DFT results

r²SCAN gives the Sr-Cd-Al compound Sr2CdAl7 [P-4m2] (remark: without LO-TO splitting) a highest optical phonon frequency at Γ of 368 cm⁻¹.
MACE-MPA-0 (machine-learned potential) gives the Nb-Pb compound Nb7Pb [I4/mmm] a compression modulus of 175 GPa.
PBEsol+DMFT gives SrNiO2 [Cmcm] (on the lattice of SrZnO2) a largest paramagnetic-state d-shell local moment at long times of 1.889 μB and a max. d-shell μ_inst of 1.923 μB.
LDA predicts that Li2SiSO6 [R3] has a computed smallest direct gap of 5.181 eV.